Calculated properties

dissociation of adsorbed SiCl3N(CH3)2 into adsorbed SiCl2N(CH3)2 and an adsorbed Cl atom on Ni-terminated δ-Ni2Si(100) (axes b < a < c) was studied in RPBE//rev-vdW-DF2 (remark: not checked against measurements), where its ΔE of reaction with adsorbates at infinite separation equals -0.98 eV.
Within r²SCAN+rVV10//rev-vdW-DF2, the reaction CHNH2* → CNH2* + H* on Al-terminated Al3Ta(110) (remark: not checked against measurements) is found to have a ΔE of reaction with adsorbates at infinite separation of 0.87 eV.
Within r²SCAN with a full core hole, an O atom (neighbours Ga at 1.85 Å (which has 4 O), In at 2.06 Å (4 O), In at 2.14 Å (5 O); 2.52 Å from the defect) at an O vacancy (charge 0; the missing O was bonded to 4 In; nearest metals In at 1.8 Å, In at 2.2 Å, In at 2.3 Å, In at 2.5 Å and In at 3.7 Å) in amorphous multicomponent oxide with In, Ga and Zn cations in a mole ratio of 5:1:3 (broadening = 1 eV, energy calibrated to expt. ZnO peak) (remark: not checked against measurements; a learned potential made the glass) is found to have a maximum cross-section σ_max of the 1st of 3 O K-edge absorption peaks of 0.87 Mb, a maximum cross-section σ_max of O K-edge absorption peak 2 of 3 of 0.62 Mb and an O K-edge XANES intensity at the top of peak 3 of 3 (as a cross section) of 0.43 Mb.
Within ωB97M-V//r²SCAN+rVV10, the reaction CBr4(g) → CBr3* + Br* (dissociative adsorption; CBr3 goes to the As atom and Br to the Al atom) at two bonded surface atoms (bare Al and bare As) on AlAs(110) surface without adsorbates (in-plane supercell area 1.36 nm²) (remark: not checked against measurements) is found to have an overall reaction energy, from the separated reactants to the product of -2.77 eV.
Within r²SCAN ΔSCF, an O atom (neighbours Zn at 1.96 Å (which has 4 O), Zn at 1.98 Å (4 O), In at 2.19 Å (6 O), In at 2.22 Å (4 O); 2.51 Å from the defect) at an O vacancy (charge 0; the missing O was bonded to 2 In and 1 Zn; nearest metals In at 1.6 Å, In at 1.7 Å, Zn at 2.2 Å, Ga at 3.2 Å and Zn at 3.3 Å) in amorphous InGaZnO4 of low density (5.24 g/cm³) (remark: not checked against measurements; a learned potential made the glass) is found to have a core-electron binding energy shift ΔCEBE of O 1s from the O mean in the defect-free film of -0.20 eV.
Within r²SCAN molecular dynamics, one impact of a neutral 5 eV Cl atom on bare Mo(110) (incident along the normal, aimed at a point 0.1 Å from the highest Mo atom, on a line that passes 0.10 Å from Mo at the top and 1.47 Å from Mo 2.1 Å below the top, slab at 0 K, depths below the host's highest atom, negative above it) (remark: one trajectory, not a mean) is found to have a kinetic energy of the substrate at t = 1.3 fs of 0.00 eV, a kinetic energy of the substrate at t = 11.2 fs of 0.01 eV, a kinetic energy of the substrate at t = 20.5 fs of 0.04 eV, a kinetic energy of the substrate at t = 31.4 fs of 0.87 eV, a kinetic energy of the substrate at t = 37.1 fs of 3.75 eV and a kinetic energy of the substrate at t = 53.1 fs of 3.53 eV.
Within B3LYP-D4/C-PCM, the second transition state in the aqueous oxidation of the Si-Si bond of Si(OH)3-SiH2BH3⁻ (a cluster model of boron-doped silicon) by H2O2 (3 further explicit waters, etchant at 1 mol/L, multistep oxidation; at this point: Si-O forms, Si-Si breaks, O-O breaks and 2 H transfers) is found to have a Si–Si distance to the leaving group of 2.430 Å and an imaginary-mode frequency νi (magnitude) of 445 cm⁻¹.
the Sc-terminated ScSi(010) surface with one Sc atom at 4.8 Å depth replaced by Br (axes c < a < b, Br relaxes off the site) was studied in RPBE on rescaled rev-vdW-DF2 geometries (remark: the same calculation in rev-vdW-DF2 missed its lab check on pure metals; run without spin, though it may be magnetic; metastable, as a structure with a displaced host atom lies lower), where its incorporation energy of Br in place of Sc (Br supplied by gaseous HBr minus ½ H2, displaced atom going to crystalline Sc) equals 4.05 eV.